## Ga1 In1 O4 Zn1 in No. 10, Os substituting for Ga, Ga and Zn ordered in rows, charge +2, spin 1/2, about Cs symmetry, nucleus: In with 6 O at 2.13 to 2.26 Å, 3.68 Å from the atom with the most spin, mean of 2 alike
HSE06 results
remark: the isotropic part lacks core polarization
Fermi contact hyperfine parameter a of ¹¹⁵In: 16.9 MHz
¹¹⁵In anisotropic HF coupling A_aniso (A∥ = A_iso + 2A_aniso): 2.77 MHz